[r²SCAN on r²SCAN+rVV10 geometries] fluorinated wurtzite ZnO(10-10), with 11.9 F per nm², surface F atom (bonded to 3 Zn; 1.2 Å below the adsorbate-free surface's top heavy atom) beside reacted ClF3 (split into ClF2 (on O and Zn) and F (on Zn)), coverage 0.75 per nm² (remark: the surface is metastable, as it has a lower form; other products may be lower): net Bader charge of the fluorine atom in the ground state = -0.76 e, Bader atomic charge q(F) in the core-hole final state, hole charge counted = -0.04 e
[RPBE on rescaled r²SCAN geometries] cubic HfN (Fm-3m, cubic), unsupported (100) film with a thickness of 0.68 nm, made, 3 atomic layers thick, [001] transport direction, T = 300 K (remark: not checked against measurements): ballistic-limit G/W = 7.70 G₀/nm, ballistic conductance per unit area = 0.873 ×10¹⁵ S/m², per-area ballistic conductance ratio (G/A)/(G/A)_bulk = 0.838, conductivity ratio σ/σ_bulk assuming equal, constant relaxation times = 0.692
[r²SCAN+rVV10] a bilayer of ZrSSe (Se-Zr-S from the bottom) on SnSe2 with its upper layer shifted 1/6 of the cell's long diagonal from AbC CaB stacking, sites lettered from the bottom, anions in capitals, strained to a common lattice, AbC AbC is at 1/3 (remark: not checked against measurements): ΔE_stack vs. AbC AbC = 51.55 meV per unit cell, d_int (distance between the layers' facing atomic planes) = 3.488 Å, Δφ (electrostatic potential in vacuum, above minus below) = 7.6 mV
[rev-vdW-DF2//r²SCAN+rVV10] Cl/Au(100) with 5.9 Cl atoms nm⁻² adsorbed on the originally clean surface, removal of one surface atom as AuCl(g), periodic surface cell, 1.34 nm² in area (remark: not checked against measurements; an upper bound): E_rem, lowest value among the sites found, any ligands sourced from the surface = 3.12 eV
[binary-encounter-Bethe (BEB) theory on G0W0 levels//ωB97X-D3(BJ)] gaseous HfF3Cl, name: chlorotrifluorohafnium (remark: not checked against measurements): k_ion (Maxwellian electrons, k_BT = 2 eV) = 6.8e-17 m³/s, k_ion (Maxwellian electrons, k_BT = 3 eV) = 8.8e-16 m³/s, k_ion (Maxwellian electrons, k_BT = 5 eV) = 8.1e-15 m³/s, k_ion (Maxwellian electrons, k_BT = 10 eV) = 5.3e-14 m³/s
[r²SCAN on HSE06 geometries] monoclinic ZrO₂ (P2₁/c, monoclinic), Ni_Zr, charge +2, spin 1, about C1 symmetry, nucleus: O with 1 Ni at 2.00 Å and 3 Zr at 2.19 to 2.66 Å, 2.93 Å from the atom with the most spin (remark: a lower, rearranged state exists): electric quadrupole interaction constant eQV_zz/h of O-17 = -5.24 MHz, N↑ − N↓ in the atom's Voronoi cell = 0.098 electrons
[r²SCAN molecular dynamics] α-quartz SiO₂(0001) (9.7 geminal Si–OH per nm²) modified with HF at 0.7 nm⁻², recoil ejection of SiF(OH) from the surface, outward-normal kick to SiF(OH) (2× Si-O surface bonds, Si at −3.17 Å relative to the highest atom), 1.44 nm² cell area, 0 K, one trajectory, 18.82 eV recoil, fragment comprising the kicked atoms and ligands that remained bound to them, less any that dissociated (remark: may be off, as the trajectory didn't conserve energy well): sphere-integrated spin magnetization of the escaping fragment at 7.22 fs = 0.00 Bohr magnetons, sphere-integrated spin magnetization of the escaping fragment at 14.74 fs = 0.00 Bohr magnetons, sphere-integrated spin magnetization of the escaping fragment at 24.45 fs = 0.00 Bohr magnetons, sphere-integrated spin magnetization of the escaping fragment at 38.94 fs = 0.00 Bohr magnetons, sphere-integrated spin magnetization of the escaping fragment at 62.89 fs = 0.00 Bohr magnetons, sphere-integrated spin magnetization of the escaping fragment at 95.36 fs = 0.00 Bohr magnetons
[hybrid DFT (HSE06)] monoclinic HfO2 (P21/c), Ba on Hf's site next to W on Hf's site, charge -2, spin 1, about C1 symmetry, nucleus: Hf with 7 O at 1.93 to 2.48 Å, 3.53 Å from the atom with the most spin: N↑ − N↓ in the atom's Voronoi cell = 0.018 electrons, p-projected spin magnetization within the atom's PAW sphere = 0.001 electrons, atomic d spin population ρ_d (PAW sphere) = 0.017 electrons
[ωB97M-V//ωB97X-D3(BJ)] pre-reaction complex for the gas-phase abstraction reaction Ta(CH₃O)₅ + OH → Ta(CH₃O)₄(HCHO) + H₂O, 2S+1 = 2 (remark: not checked against measurements): enthalpy relative to the separated reactants at 298 K = -94.7 kJ mol⁻¹
[HSE06 ΔSCF on r²SCAN geometries] a-InGaZnO (In:Ga:Zn = 1:2:1), O atom (of a hydroxyl; neighbours Ga at 1.89 Å (which has 4 O), In at 2.23 Å (6 O); H at 0.975 Å; 0.98 Å from the defect) at interstitial H (charge +1; as a hydroxyl; nearest metals Ga at 2.5 Å, In at 2.7 Å, In at 3.0 Å, Zn at 3.0 Å and Ga at 3.1 Å) (remark: a learned potential made the glass; without the cell's charged background, about 0.2 eV higher per unit of positive charge): O 1s core-level binding energy shift relative to the O average in the defect-free film = 1.75 eV
[PBEsol on r²SCAN geometries] an extra Ag atom in amorphous ZrB2, relaxed from the largest voids, mean over sites (remark: not checked against measurements; a learned potential made the glass): solution energy relative to bulk Ag = 1.03 eV
[a mean-field microkinetic model on r²SCAN+rVV10//rev-vdW-DF2 (worse than guessing on published processes)] three-step thermal ALD of Mo₅Si₃ with MoCl₅, SiHCl₃ and H₂ pulses, in that order, on Si-terminated Mo₅Si₃(110), doses: 10 Pa for 2 s then 100 Pa for 10 s then 100 Pa for 10 s, with 5 s purges (remark: this model missed its lab check; some by-products' volatility is assumed; saturation is unsure, as dense layers rebuild the surface; no growth of Mo5Si3; that may be false, as this functional puts deposition too far uphill): net per-cycle Mo growth at 300 °C = 0.00 atoms/nm², net per-cycle Si growth at 300 °C = 0.00 atoms/nm², net per-cycle Mo growth at 400 °C = 0.00 atoms/nm², net per-cycle Si growth at 400 °C = 0.00 atoms/nm²